Computed values

## cubic Ba6SnS8 (Fm-3m, no. 225)
r²SCAN results
remark: without LO-TO splitting
maximum zone-center phonon frequency (no LO-TO splitting): 244 cm⁻¹

## tetragonal RbNa2CuO2 (I4mm, no. 107)
r2SCANh results
calculated E_g^dir: 3.354 eV

## TaNbMo8 (Cmmm), +2% biaxial strain in the (001) plane, other dimensions held
r²SCAN results
remark: doubtful
density of electronic states g(E) within roughly 0.2 eV on either side of the Fermi level: 0.457 states/eV per atom

## trigonal Y3AuAg2 (P-3m1, no. 164)
LAK results
ΔE_f: -0.45 eV atom⁻¹